At the r2SCAN + SOC level, holes in iridarsenite (IrAs2) (space group P21/c) (remark: The undoped crystal's own electrons and holes change the coefficient by 10 μV/K or more up to 10¹⁸ per cm³ at 900 K, and the second set's often at heavier doping and lower temperature too. Those values hang on the gap, and on giving electrons and holes the same relaxation time. r2SCAN usually makes a gap too narrow. HSE06 gives these bands a gap of 1.28 eV) shows a S (600 K, doping 1e+18 cm⁻³) of 659 uV/K, a S (600 K, doping 1e+19 cm⁻³) of 463 uV/K, a S (600 K, doping 1e+20 cm⁻³) of 278 uV/K and a S (600 K, doping 1e+21 cm⁻³) of 128 uV/K.
According to HSE06 + SOC, holes in Cs2Zn3S4 (space group Ibam) has a S (600 K, doping 1e+18 cm⁻³) of 722 uV/K, a S (600 K, doping 1e+19 cm⁻³) of 524 uV/K, a S (600 K, doping 1e+20 cm⁻³) of 330 uV/K and a S (600 K, doping 1e+21 cm⁻³) of 156 uV/K.
According to HSE06 + SOC, holes in BaSrAs6 (space group Cm) has a S (600 K, doping 1e+18 cm⁻³) of 15 uV/K, a S (600 K, doping 1e+19 cm⁻³) of 54 uV/K and a S (600 K, doping 1e+20 cm⁻³) of 128 uV/K.
According to HSE06 + SOC, electrons in Ag2PbO2 (space group C2/c) has a S (600 K, doping 1e+18 cm⁻³) of -513 uV/K, a S (600 K, doping 1e+19 cm⁻³) of -317 uV/K, a S (600 K, doping 1e+20 cm⁻³) of -141 uV/K and a S (600 K, doping 1e+21 cm⁻³) of -59 uV/K.
According to HSE06 + SOC, electrons in CaCuScSe3 (space group P21/m) has a S (600 K, doping 1e+18 cm⁻³) of -553 uV/K, a S (600 K, doping 1e+19 cm⁻³) of -355 uV/K, a S (600 K, doping 1e+20 cm⁻³) of -160 uV/K and a S (600 K, doping 1e+21 cm⁻³) of -35 uV/K.
According to HSE06 + SOC, electrons in rhombohedral CsGeBr3 (space group R3m) has a S (600 K, doping 1e+18 cm⁻³) of -487 uV/K, a S (600 K, doping 1e+19 cm⁻³) of -301 uV/K, a S (600 K, doping 1e+20 cm⁻³) of -168 uV/K and a S (600 K, doping 1e+21 cm⁻³) of -75 uV/K.
At the HSE06 + SOC level, holes in Y2CrN4 (space group P21/m) shows a S (600 K, doping 1e+18 cm⁻³) of 684 uV/K, a S (600 K, doping 1e+19 cm⁻³) of 486 uV/K, a S (600 K, doping 1e+20 cm⁻³) of 288 uV/K and a S (600 K, doping 1e+21 cm⁻³) of 100 uV/K.
At the HSE06 + SOC level, electrons in Ba2SrSeO6 (space group Fm-3m) shows a S (600 K, doping 1e+18 cm⁻³) of -499 uV/K, a S (600 K, doping 1e+19 cm⁻³) of -305 uV/K, a S (600 K, doping 1e+20 cm⁻³) of -142 uV/K and a S (600 K, doping 1e+21 cm⁻³) of -82 uV/K.
According to r2SCAN + SOC, holes in Mg2SnSiP4 (space group I-4) has a S (600 K, doping 1e+18 cm⁻³) of 724 uV/K, a S (600 K, doping 1e+19 cm⁻³) of 526 uV/K, a S (600 K, doping 1e+20 cm⁻³) of 332 uV/K and a S (600 K, doping 1e+21 cm⁻³) of 157 uV/K.
According to r2SCAN + SOC, holes in antiperovskite Er3AlC (remark: The undoped crystal's own electrons and holes change the coefficient by 10 μV/K or more up to 10²⁰ per cm³ at 300 K, up to 10²¹ at 600 K and up to 10²¹ at 900 K, and the second set's often at heavier doping and lower temperature too. Those values, of which some even have their sign reversed, hang on the overlap, and on giving electrons and holes the same relaxation time. r2SCAN can close a real gap. In the DFT code and without spin-orbit coupling, HSE06 gives these bands no gap) has a S (600 K, doping 1e+18 cm⁻³) of -32 uV/K, a S (600 K, doping 1e+19 cm⁻³) of -31 uV/K, a S (600 K, doping 1e+20 cm⁻³) of -15 uV/K and a S (600 K, doping 1e+21 cm⁻³) of 78 uV/K.
According to r2SCAN + SOC, electrons in C2H8Li2N10O3 (space group P-1) (remark: The electrons are so heavy that they may hop rather than move in bands, which the calculation assumes) has a S (600 K, doping 1e+18 cm⁻³) of -718 uV/K, a S (600 K, doping 1e+19 cm⁻³) of -520 uV/K, a S (600 K, doping 1e+20 cm⁻³) of -320 uV/K and a S (600 K, doping 1e+21 cm⁻³) of -112 uV/K.
At the HSE06 + SOC level, electrons in SrCaS2 (space group R-3m) shows a S (600 K, doping 1e+18 cm⁻³) of -584 uV/K, a S (600 K, doping 1e+19 cm⁻³) of -386 uV/K, a S (600 K, doping 1e+20 cm⁻³) of -198 uV/K and a S (600 K, doping 1e+21 cm⁻³) of -61 uV/K.
According to r2SCAN + SOC, holes in Ca5Ta4O15 (space group P-3m1) has a S (600 K, doping 1e+18 cm⁻³) of 706 uV/K, a S (600 K, doping 1e+19 cm⁻³) of 508 uV/K, a S (600 K, doping 1e+20 cm⁻³) of 316 uV/K and a S (600 K, doping 1e+21 cm⁻³) of 164 uV/K.
At the r2SCAN + SOC level, holes in YGaTe3 (space group Ama2) (remark: The undoped crystal's own electrons and holes change the coefficient by 10 μV/K or more up to 10¹⁸ per cm³ at 600 K and up to 10¹⁹ at 900 K, and the second set's often at heavier doping and lower temperature too. Those values hang on the gap, and on giving electrons and holes the same relaxation time. r2SCAN usually makes a gap too narrow. HSE06 gives these bands a gap of 0.84 eV) shows a S (600 K, doping 1e+18 cm⁻³) of 452 uV/K, a S (600 K, doping 1e+19 cm⁻³) of 303 uV/K, a S (600 K, doping 1e+20 cm⁻³) of 128 uV/K and a S (600 K, doping 1e+21 cm⁻³) of 50 uV/K.
At the HSE06 + SOC level, holes in zincblende indium phosphide shows a S (600 K, doping 1e+18 cm⁻³) of 614 uV/K, a S (600 K, doping 1e+19 cm⁻³) of 417 uV/K, a S (600 K, doping 1e+20 cm⁻³) of 230 uV/K and a S (600 K, doping 1e+21 cm⁻³) of 84 uV/K.
At the r2SCAN + SOC level, holes in TlTmS2 (space group R-3m) shows a S (600 K, doping 1e+18 cm⁻³) of 472 uV/K, a S (600 K, doping 1e+19 cm⁻³) of 277 uV/K and a S (600 K, doping 1e+20 cm⁻³) of 112 uV/K.